DFT results

With r²SCAN+U, we obtain for monoclinic WCrSr2O6 in P21/c, #14 a size of the spin moment per chromium atom with spin-orbit interaction included of 2.31 μ_B, a size of the spin moment per tungsten atom with spin-orbit interaction included of 0.39 μ_B and a total spin magnetic moment with spin-orbit coupling of 2.03 μB per formula unit. Calculations on rhombohedral TaRu3Ba4O12 in R-3m, #166 with hybrid DFT (HSE06) yield a size of the largest magnetic moment inside any ruthenium atomic sphere of 0.95 μ_B and a size of the largest magnetic moment inside any oxygen atomic sphere of 0.11 μ_B. Calculations on monoclinic SrBaAs4 in Pm, #6 with r²SCAN+rVV10 yield a Bader partial charge averaged over Ba sites of 1.27 e, a Bader partial charge averaged over Sr sites of 1.39 e and a Bader partial charge averaged over As sites of -0.67 e. With r²SCAN+U, we obtain for monoclinic PuNiSr2O6 in P21/c, #14 a Ni NQCC (absolute value) of 0.941 MHz and a Ni NQR frequency ν_NQR (highest line) of 0.481 MHz. Calculations on ReSbO6 in P21/m with r²SCAN shifted to the HSE06 gap yield a refractive index n at 11° from [100] (λ = 589 nm) of 2.65, a real part of the refractive index for E ∥ b at 589 nm of 2.71 and a principal refractive index at 589 nm (axis inclined 11° to c) of 2.73. Calculations on tetragonal Cu4Mg8La in I4/mmm, #139 with DFT (r2SCAN) yield an incompressibility of 58 GPa. Calculations on monoclinic CrAgTlCl6 in C2, #5 with r²SCAN+U+rVV10 yield a net magnetic moment μ of 0.0 μB/atom. With DFT (r2SCAN), we obtain for cubic AlNiFeNb in F-43m, #216 a volume dependence of the magnetic moment, ∂ln m/∂ln V of 0.74 and a bulk modulus of 190 GPa. With DFT (r2SCAN), we obtain for tetragonal AlRu3Zr2 in P4/mmm, #123 a minimum Ru–Al interatomic distance of 2.68 Å and a minimum Zr–Ru interatomic distance of 2.76 Å. Calculations on orthorhombic IrCr2MnO8 in Cmmm, #65 with r²SCAN+U yield an elastic modulus c11 of 535 GPa, an elastic modulus c12 of 28.3 GPa, an elastic modulus c13 of 150 GPa, an elastic modulus c22 of 443 GPa, an elastic modulus c23 of 168 GPa and an elastic modulus c33 of 482 GPa. With r²SCAN+U, we obtain for monoclinic MgMn3P4O14 in P21/c, #14 a Bader partial charge averaged over Mg sites of 1.81 e, a Bader partial charge averaged over Mn sites of 1.61 e, a Bader partial charge averaged over P sites of 3.88 e and a Bader partial charge averaged over O sites of -1.58 e. Calculations on tetragonal Ru2LaGe2B in P4/mmm, #123 with DFT (r2SCAN) yield a reflection dip wavelength λ_dip of 520 nm and a reflectivity at the dip of 39 %. With r²SCAN+rVV10, we obtain for monoclinic Ga2PdBr6Cl2 in C2/m, #12 an electron effective mass along b of 2.3 m_0 and an electron effective mass at 6° from [101] of 8.5 m_0. Calculations on monoclinic chromium vanadate (CrVO4) in C2/m, #12 with r²SCAN+U shifted to the HSE06 gap yield a real part of the refractive index for E ∥ b at 589 nm of 2.51, a principal refractive index at 589 nm (axis inclined 30° to c) of 2.59 and a refractive index n at 47° from [100] (λ = 589 nm) of 2.81. Calculations on monoclinic FeCr3P4 in Pm, #6 with DFT (r2SCAN) yield a minimum Fe–P interatomic distance of 2.29 Å and a minimum Cr–P interatomic distance of 2.32 Å. Calculations on monoclinic ZrY2K2S6 in C2/m, #12 with r²SCAN+rVV10 yield a Bader partial charge averaged over K sites of 0.82 e, a Bader partial charge averaged over Y sites of 2.02 e, a Bader partial charge averaged over Zr sites of 2.24 e and a Bader partial charge averaged over S sites of -1.32 e. With DFT (r2SCAN), we obtain for Hf2NiZn3 in Pmm2 a Bader partial charge averaged over Hf sites of 1.48 e, a Bader partial charge averaged over Ni sites of -1.06 e and a Bader partial charge averaged over Zn sites of -0.63 e. With r²SCAN+U, we obtain for monoclinic MnP4O11 in P21/c, #14 a manganese 3d occupation number per atom of 5.1, an occupied Mn 3d band center relative to the valence band maximum of -1.53 eV, a phosphorus 3p occupation number per atom of 1.0, an occupied P 3p band center relative to the valence band maximum of -7.26 eV, an oxygen 2p occupation number per atom of 4.8 and an occupied O 2p band center relative to the valence band maximum of -4.72 eV. Calculations on tetragonal CoLa2N2 in I4/mmm, #139 with DFT (r2SCAN) yield a net magnetic moment μ of 0.0 μB/atom. Calculations on monoclinic CdCu2SiSe2S2 in C2, #5 with DFT (r2SCAN) yield an EFG tensor eigenvalue Vzz for Cu of -1.56 ×10²¹ V/m², a Cu quadrupolar asymmetry parameter ηQ of 0.64, a Cu NQCC (absolute value) of 8.27 MHz, a Cu NQR frequency ν_NQR (highest line) of 4.41 MHz, an EFG tensor eigenvalue Vzz for Cd of 7.12 ×10²¹ V/m² and a Cd quadrupolar asymmetry parameter ηQ of 0.02. Calculations on tetragonal RbFr3Te2 in P-4m2, #115 with r²SCAN+rVV10 shifted to the HSE06 gap yield a computed absorption onset energy minus bandgap of 0.58 eV, a direct optical absorption onset E_onset at 10 μm⁻¹ of 3.31 eV, a coefficient of direct absorption for 589 nm light of 0.00 per μm and an ideal solar cell efficiency for a 0.5 μm thick absorber with direct absorption only of 6.9 %. With DFT (r2SCAN), we obtain for Y4W2Ge3C3 in C2/c a cell volume per atom of 17 Å³ per atom. Calculations on orthorhombic ruthenium dioxide (RuO2) in Pbcn, #60 with DFT (r2SCAN) yield a real permittivity ε′ at 633 nm of -3.8 and an imaginary part of the dielectric function at 633 nm of 7.5. Calculations on tetragonal Eu2VO8S in I-4m2, #119 with DFT (r2SCAN) yield a Drude plasma energy ħΩ_p of 0.13 eV, a root-mean-square Fermi velocity of 0.08 ×10⁵ m/s, a product of resistivity and mean free path of 265 ×10⁻¹⁶ Ω m², a lowest plasma frequency ωp of 0.09 eV, a Drude plasma energy (maximum over directions) of 0.15 eV and a product of resistivity and electron mean free path along the most favourable axis of 216 ×10⁻¹⁶ Ω m².